DFT results

Compound; Space group; Method; V/N [Å3/atom]
Hf2CN4; P-3m1, no. 164; r2SCAN+D3(BJ)-ATM; 12.2